Calculated properties

Within DFT (r2SCAN), the O atom (of those within 4 Å) whose 1s level changes most at an O vacancy (charge 0) in amorphous InGaZnO4 (remark: such values missed their lab check; a learned potential made the glass; some sites may ionize in a larger cell; some sites include a lasting rearrangement of the glass) is found to have an average absolute ¹⁷O quadrupole coupling constant C_Q for 64 sites of 3.59 MHz, a lower end of the range of ¹⁷O C_Q magnitudes across 64 sites of 0.99 MHz, a ¹⁷O C_Q magnitude (max of 64 sites) of 6.41 MHz, a standard deviation (1σ) of the magnitude of the ¹⁷O quadrupolar coupling constant C_Q over 64 sites of 1.26 MHz, an average absolute ¹⁷O quadrupole coupling constant C_Q for the 3 sites where O is bonded to 2 Ga and 1 Zn of 5.30 MHz and an average absolute ¹⁷O quadrupole coupling constant C_Q for the 6 sites where O is bonded to 1 Ga and 2 Zn of 3.93 MHz. Within TASK on r2SCAN geometries, ZnO (P63mc) with Ti on 6.25% of the Zn sites (2.6×10²¹ cm⁻³) (periodic array of neutral dopants, at the undoped r2SCAN lattice, no spin-orbit coupling) (remark: not checked against measurements; dopant states pin the Fermi level, so the carrier count is an estimate) is found to have an rms electron–impurity matrix element times supercell volume at momentum transfer 0.60 Å⁻¹, 1.05 eV from the band edge of 32 eV Å³. an extra Ni atom in amorphous SiO2 (charge +1, Fermi level at mid-gap, mean over cells' lowest sites) was studied in DD-PBE0 on r2SCAN geometries (remark: not checked against measurements; a learned potential made the glass), where its insertion energy relative to an isolated Ni atom equals -2.17 eV. Intact adsorbed Si(nPr)Cl3 on (-111)-oriented monoclinic HfO2 after surface hydroxylation (2.3 × 10¹⁴ terminal and 2.3 × 10¹⁴ bridging OH groups/cm²) (surface coverage 0.76 nm⁻²) was studied in r2SCAN on r2SCAN+rVV10 geometries (remark: at best metastable, as a reacted form is lower), where its E_vac(with adsorbate) − E_vac(without adsorbate) equals 0.02 eV. Within scalar-relativistic r2SCAN, the Y–Sn pair (neutral atoms, isolated) (lowest-lying electronic state obtained) is found to have an E_HOMO at R = 0.3 Å of -4.55 eV, an E_HOMO at R = 0.35 Å of -4.57 eV, an E_HOMO at R = 0.4 Å of -3.69 eV, an E_HOMO at R = 0.45 Å of -4.04 eV, an E_HOMO at R = 0.5 Å of -3.99 eV and an E_HOMO at R = 0.6 Å of -3.76 eV. Within DFT (r2SCAN), a Zn atom (bonded to 4 O; 3.43 Å from the defect) at interstitial H (charge -1; as H on metal; nearest metals Zn at 1.8 Å, In at 1.8 Å, Ga at 2.6 Å, Zn at 2.9 Å and Zn at 3.0 Å) in a-In–Ga–Zn–O with cation ratio In:Ga:Zn = 1:3:2 (remark: not checked against measurements; a learned potential made the glass; usually not the lowest form at this charge; without the cell's charged background, about 0.2 eV higher per unit of positive charge; with the core hole its sign may differ) is found to have an initial-state chemical shift of the Zn 1s binding energy from its mean in the defect-free film of -0.23 eV and a Zn 1s binding energy shift in the initial-state approximation, relative to the same atom without the defect of -0.04 eV. Ni on C's site in 4H-SiC (P63mc) (4H polytype, quasi-cubic (k) C site, neutral, averaged over directions) was studied in HSE06 (partly with r2SCAN force constants) + T-matrix and Boltzmann transport (remark: the same calculation in r2SCAN missed its lab check; from a small supercell, whose images affect the defect strongly), where its κ_ph (T = 300 K, n_def = 1 × 10¹⁷ cm⁻³) equals 464 W/(m·K), its lattice thermal conductivity at 300 K for a defect concentration of 1 × 10¹⁸ cm⁻³ equals 415 W/(m·K), its phonon thermal conductivity at 300 K and a defect density of 1 × 10¹⁹ cm⁻³ equals 281 W/(m·K) and its κ_L at 300 K with 1 × 10²⁰ defects/cm³ equals 120 W/(m·K). Within DFT (r2SCAN), a Ga atom (bonded to 5 O and 1 H; to 5 O without the defect; 1.86 Å from the defect) at interstitial H (charge -1; as H on metal; nearest metals Zn at 1.7 Å, Ga at 1.9 Å, Ga at 2.5 Å, Ga at 2.8 Å and Zn at 3.1 Å) in a-In–Ga–Zn–O with cation ratio In:Ga:Zn = 1:2:1 (remark: such values missed their lab check; a learned potential made the glass; usually not the lowest form at this charge; includes a lasting rearrangement of the glass) is found to have a ⁷¹Ga quadrupole coupling C_Q (eQV_zz/h) of -17.0 MHz and an electric-field-gradient (EFG) asymmetry η of 0.52. the gas-phase reaction BH2Br → BHBr + H was studied in r2SCAN-D4//PBE0-D3(BJ) (remark: not checked against measurements), where its molar enthalpy of reaction at 298 K equals 414.0 kJ mol⁻¹. Within RPBE//rev-vdW-DF2, Al(CH3)3I(ads) on Al3Ti(110) with Al termination (remark: the same calculation in rev-vdW-DF2 missed its lab check) is found to have a formation energy referenced to solid Al and gas-phase CH4, HI and H2 of 0.92 eV. Within optB88-vdW//rev-vdW-DF2, atomic C adsorbate/TiN(100) (mixed N/Ti termination) (remark: the same calculation in rev-vdW-DF2 missed its lab check) is found to have a formation energy referenced to gas-phase CH4 and H2 of 3.16 eV. Within r2SCAN-D4/SMD//B3LYP-D4, NH2O⁻-induced splitting of Si(OH)F2-OSiH3 (SiO2 model cluster) at its Si–O bond under aqueous conditions (3 additional explicit waters, etchant concentration 1 mol/L, associative mechanism, alternative to the lowest-energy path located) (remark: this method missed its lab check) is found to have a largest free energy barrier at 25 °C measured from the reactants or any preceding minimum of 83.4 kJ mol⁻¹. Within LAK + Boltzmann transport with a constant mean free path, low-temperature Ir2LaSi2 (relaxed using the r2SCAN functional) (remark: the same calculation in r2SCAN missed its lab check; so anisotropic that a polycrystal's value can lie far from the mean) is found to have an ordinary Hall effect (OHE) coefficient in a weak a-axis magnetic field at 295 K (negative for electrons) of 4.30 ×10⁻¹⁰ m³/C, a weak-field ordinary Hall constant at 295 K for a c-axis field (positive if hole-like) of 0.503 ×10⁻¹⁰ m³/C and an orientationally averaged weak-field ordinary Hall coefficient at 295 K of 3.03 ×10⁻¹⁰ m³/C. Within DFT (r2SCAN), polar orthorhombic (Pca21) HfO2 with Ce on 6.25% of the cation sites ((001) film at +2% biaxial strain, one quasi-random Hf30Ce2O64 cell, single domain, axis 1 the long one and 3 along the polarization as counted from fluorite) (remark: not checked against measurements) is found to have a substrate-clamped piezoelectric constant d33,f in the out-of-plane direction of -6.01 pm/V. Within DFT (r2SCAN), Al substituting for Mo at the (114)[1-10] symmetric tilt grain boundary in C11b MoSi2 (one solute atom per 0.81 nm²) (remark: not checked against measurements; the host has moments that may be an artifact; the fracture surfaces are metastable) is found to have a change in Griffith work of interfacial separation per solute atom (Rice-Wang, negative if embrittling), solute at the energetically preferred site on either fracture surface of -2.04 eV, a ΔW_sep (solute at its lowest-energy fracture-surface site) of -0.40 J m⁻² and an E_seg^FS (substitutional in bulk MoSi2 → lowest-energy site on either fracture surface, negative = bound) of -3.85 eV. Within rev-vdW-DF2, layer of F adatoms on the (321) surface of Mo (in-plane cell area 1.11 nm²) is found to have a surface work function at 0.9 adsorbates/nm² of 4.62 eV, a q_Bader per adsorbate (average, 0.9 nm⁻²) of -0.71 e, a surface work function at 3.6 adsorbates/nm² of 5.17 eV, a q_Bader per adsorbate (average, 3.6 nm⁻²) of -0.69 e, a surface work function at 5.4 adsorbates/nm² of 5.57 eV and a q_Bader per adsorbate (average, 5.4 nm⁻²) of -0.66 e.